Calculated properties

one Mo adatom at the A step of Mg(0001), the step with a square microfacet | r²SCAN+rVV10 (remark: this method missed its lab check on metal adatoms; the adatom is metastable, as it's lower once it enters or rearranges the surface) | E_ads(step foot) relative to the gas-phase atom (negative = exothermic): -2.604 eV
Ni3Al (Pm-3m), V_Al–N complex, N next to 5 Ni, one Ni atom moved from its own site to a site of Al, including the vacancy's formation, N taken from NH3 with release of H2, removed Al referred to the pure element | PBEsol on rescaled r²SCAN geometries (remark: not checked against measurements; run without spin, though r2SCAN would give the crystal moments) | energy of solution ΔE_sol (ZPE not included): 4.05 eV | solution energy including r2SCAN zero-point energy: 3.66 eV
bare β-Si3N4(0001), O atom (in C3H7O; bonded to C, and to Si of the surface) of reacted AlMe2(OiPr) (split into Al (on N), 2 × CH3 (on Si) and C3H7O (on Si)), coverage 0.67 per nm² | r²SCAN ΔSCF on r²SCAN+rVV10 geometries (remark: its lab check passed, but had no case like this; the surface is metastable, as it has a lower form; other products may be lower) | O 1s BE (vs. E_vac of the adsorbate-free surface, one-point calibration to experiment): 537.44 eV
amorphous InGaZnO4 (cooled at 3 K/ps), O atom (bonded to 1 In and 3 Zn; 3.89 Å from the defect) at an O vacancy holding two H (charge +2; as one H on metal and a hydroxyl; the missing O was bonded to 2 In and 2 Zn; nearest metals In at 2.1 Å, In at 2.1 Å, Zn at 2.2 Å, Zn at 2.5 Å and Ga at 3.4 Å) | HSE06 on r²SCAN geometries (remark: such values missed their lab check; a learned potential made the glass) | NQCC C_Q for ¹⁷O: -3.02 MHz
amorphous In-Ga-Zn oxide (In:Ga:Zn = 1:2:1), O atom (bonded to 3 In and 1 Ga; 3.74 Å from the defect) at an O vacancy holding two H (charge 0; as two H on metals; the missing O was bonded to 2 Ga and 1 Zn; nearest metals Zn at 1.7 Å, Ga at 1.9 Å, Ga at 2.1 Å, Ga at 3.1 Å and Zn at 3.3 Å) | r2SCAN (remark: not checked against measurements; a learned potential made the glass; with the core hole its sign may differ) | initial-state oxygen 1s core-electron binding energy minus its mean value in the film without defects: 0.22 eV | initial-state ΔBE(O 1s) vs. the same atom without the defect: 0.02 eV
germanium-doped AlP (F-43m) with a dopant concentration of 3.8×10²⁰ atoms/cm³ (1.56% of the aluminum replaced), periodic array of neutral dopants, at the undoped r2SCAN lattice, no spin-orbit coupling | LAK on r²SCAN geometries (remark: not checked against measurements; dopant states pin the Fermi level, so the carrier count is an estimate) | net magnetisation per impurity atom: 0.48 Bohr magnetons | magnetic moment of the germanium atom: 0.09 Bohr magnetons | magnetic moment on the atoms neighboring Ge: 0.10 Bohr magnetons
aqueous-phase deprotonation [Co(C3H4N2)(H2O)5]³⁺ → [Co(C3H4N2)(OH)(H2O)4]²⁺ + H⁺, ligand, in any protonation state: imidazole | DLPNO-CCSD(T)/CBS//B3LYP-D4 plus ωB97M-V/SMD solvation with no outer waters and a literature proton hydration energy (remark: the same calculation in ωB97M-V/SMD missed its lab check; the method's mean absolute error on like measurements is 4.4 log units; a species may have a lower form) | pKa (25 °C): -5.3
unsupported 6-cation-layer ZrO2 (101) slab cleaved from the tetragonal P42/nmc phase, indexed on a 3.6 × 3.6 × 5.2 Å cell, with 2 H2O taken up on each face, doped with 1 Ti for Zr per 45 Å² cell, dopants in the middle layers | r²SCAN on r²SCAN+rVV10 geometries (remark: not checked against measurements) | dopant solution energy (rutile TiO2 consumed, monoclinic ZrO2 formed): 0.310 eV per Ti
the reaction CH3CH2I* → CH3CHI* + H* on Ir(111) precovered with 1.9 hfac per nm², 1.61 nm² cell, hfac: hexafluoroacetylacetonate | optB88-vdW//rev-vdW-DF2 (remark: the same calculation in rev-vdW-DF2 missed its lab check on clean surfaces' barriers; the clean surface's cell may differ in width) | transition-state energy relative to that on the clean surface, both referenced to the gas phase: -0.19 eV
the aqueous cleavage of the Ga-N bond of Ga(NH2)2(NH3)-NHGa(NH2)2(NH3) (a cluster model of GaN) by H2O2 (keeping its O-O bond), 3 further explicit waters, etchant at 1 mol/L, a path on which the metal first binds the new group | ωB97M-V/C-PCM//B3LYP-D4 (remark: this method missed its lab check; the change with temperature is unreliable; the metal has fewer neighbors than in many solids, so may react far more easily than its film; the metal may hold too few waters; ωB97M-V's barriers on metals are below measured ones; forms with a further bridge, which can be much lower, were left out) | log10 k (Eyring, per bond, k in s⁻¹, 80 °C, 1 M etchant): 7.2
sphalerite (ZnS), phosphorus atom occupying a sulfur lattice site, net spin 1 μB at charge +2 and 0 μB at charge +1 | r2SCAN (remark: one charge is never the lowest (negative U); the spin is unsure; one charge would lose its carrier to a band; such energies were too low in their lab check) | vertical PL energy, conduction band electron captured by the defect at q = +2: 2.52 eV | vertical photoionization energy for hole emission from charge state +2: 0.19 eV
AuAl2 (Fm-3m), titanium atom occupying a gold lattice site, rich limits set by the pure elements or spontaneous vacancies, ignoring other compounds | r2SCAN (remark: not checked against measurements) | solution energy of Ti under Au-rich conditions, relative to bulk Ti: 3.66 eV | solution energy of Ti under Al-rich conditions, relative to bulk Ti: 2.20 eV